PBEsol run on CePtIn (P-62m), neutral In-on-Pt antisite (next to 6 Ce and 3 In), 27-atom cell finished: net spin magnetic moment per cell = 1.93 μB, maximum site-projected spin moment = 0.268 μB
SevenNet-0 (machine-learned potential) run on CdIn4Sb4S (R3m) finished: bulk modulus B_0 = 37 GPa
r2SCAN run on ordered TaW0.5Mo0.5 (No. 216), neutral vacancy on the W sublattice, 32-atom host supercell, chemical potentials taken from the elemental phases finished: E_f = 4.35 eV
PBEsol run on Sr4SbBr5 (C2/m), neutral Br vacancy (site 3 of 3), 30-atom cell finished: net spin magnetic moment per cell = 1 μB, maximum site-projected spin moment = 0.057 μB
LDA run on intermetallic MnFeZnAl (No. 47) finished: calculated bandgap = 0.00 eV
HSE06 run on Ta3WMo2 (Cmmm), (100) surface, 11.5 Å film finished: WF = 4.91 eV
r2SCAN run on InGa4P2Sb3(11-20) surface (No. 160), 6.3 Å thick layer finished: surface energy per unit area = 0.60 J m⁻²
mBEEF run on monoclinic RhBi2(001) surface, 9.3 Å thick layer finished: WF = 4.50 eV
HSEsol run on hafnium titanium nitride (Hf5TiN5) (No. 12), (100) face, 4.7 Å thick layer (remark: doubtful: it includes the strain energy of another functional's geometry) finished: surface energy per unit area = 3.40 J m⁻²
HSE06 run on CdZn4Se4Te(11-20) surface (No. 160), 4.1 Å thick layer finished: calculated minimum vertical band gap = 3.233 eV
HISS run on MgSc3In2 (P-3m1), (10-10) surface, 4.3 Å film finished: D(E) averaged from about 0.2 eV below to about 0.2 eV above E_F = 0.721 states/eV per atom
AM05 run on Cs4Ag2PBi (No. 38), neutral Cs self-interstitial, 32-atom host supercell, chemical potentials taken from the elemental phases (remark: doubtful: it includes the strain energy of another functional's geometry) finished: E_f = 1.81 eV